r2SCAN+rVV10 with HSE06 band edges predicts that Sr3V2O8(01-15) [R-3m] deposited on CuGaSe2(103) [I-42d] has a barrier height for holes going from Sr3V2O8 to CuGaSe2 of -3.76 eV and a barrier height for electrons going from CuGaSe2 to Sr3V2O8 of 0.108 eV.
r2SCAN+rVV10 with HSE06 band edges predicts that BeSe(100) [F-43m] deposited on CaWO4(001) [I41/a] has a barrier height for holes going from BeSe to CaWO4 of 3.60 eV and a barrier height for electrons going from CaWO4 to BeSe of 1.35 eV.
r2SCAN+rVV10 with HSE06 band edges predicts that RbCl(100) [Fm-3m] deposited on MoTe2(0001) [P63/mmc] has a barrier height for holes going from RbCl to MoTe2 of -2.15 eV and a barrier height for electrons going from MoTe2 to RbCl of 2.94 eV.
r2SCAN+rVV10 gives the In(110) [I4/mmm]/ZnS(110) [F-43m] interface, lattice match 2 a minimum interfacial distance of 2.61 Å and an interface dipole of -0.834 eV.
r2SCAN+rVV10 predicts that Pm-3m CoGa(110) on P2/c GdTaO4(001), fit 3 (remark: this method failed a lab check: work of separation) has a work of separation of 0.573 J m⁻².
r2SCAN+rVV10 gives Ag(111) in contact with B-type pentoxide-structured Ta2O5(100) an interface spacing of 2.41 Å.
r2SCAN+rVV10 with HSE06 band edges predicts that Fm-3m CdF2(111) on I-42d AgAlS2(110) has a barrier height for holes going from CdF2 to AgAlS2 of -3.51 eV and a barrier height for electrons going from AgAlS2 to CdF2 of -1.47 eV.
r2SCAN+rVV10 predicts that the Sb2Te(0001) [P-3m1]/SrCuAs(11-20) [P63/mmc] interface (remark: this method failed a lab check: work of separation) has a work of separation of 0.710 J m⁻².
r2SCAN+rVV10 predicts that the BaSiO3(001) [P212121]/BeO(10-10) [P63mc] interface has a work of separation of 1.47 J m⁻², a minimum interfacial distance of 1.65 Å and an interface dipole of -2.47 eV.
r2SCAN+rVV10 with HSE06 band edges gives Pnma NiGe(101) on P-6m2 InSe(0001) (remark: this method failed a lab check: a barrier's change between two metals on one substrate) an E_c − E_F at the interface of -0.0270 eV and an E_F − E_v at the interface of 1.13 eV.
r2SCAN+rVV10 with HSE06 band edges predicts that the Mo(100) [Im-3m]/Ba3SiO5(001) [I4/mcm] interface (remark: this method failed a lab check: a barrier's change between two metals on one substrate) has an E_c − E_F at the interface of 2.47 eV and an E_F − E_v at the interface of 2.47 eV.
r2SCAN+rVV10 predicts that the MoP(10-11) [P-6m2]/Ag2SiO3(011) [P212121] interface (remark: this method failed a lab check: work of separation) has a work of separation of 2.30 J m⁻².
r2SCAN+rVV10 predicts that the Au(110) [Fm-3m]/SiGe(110) [F-43m] interface (remark: this method failed a lab check: work of separation) has a work of separation of 2.22 J m⁻².
r2SCAN+rVV10 predicts that C2/m As2Te3(001) on I4/mmm Ba4Sb2O(101) has a work of separation of 0.813 J m⁻², a minimum interfacial distance of 2.63 Å and an interface dipole of 2.06 eV.
a dielectric-dependent hybrid + SOC predicts that LaAlO3/LaAl0.75Sc0.25O3 on BiAl0.75Sc0.25O3(001) has a barrier height for holes going from LaAlO3 to LaAl0.75Sc0.25O3 of 0.0587 eV, a computed bandgap of LaAlO3 of 5.51 eV and a computed bandgap of LaAl0.75Sc0.25O3 of 5.83 eV.
r2SCAN+rVV10 gives a Cu(111) contact to 1L-SnSe a rigid work of separation of 1.12 J m⁻², an interface distance d of 2.48 Å, a WF of the contact of 4.89 eV and an E_vac(with sheet) − E_vac(without sheet) of -0.709 eV.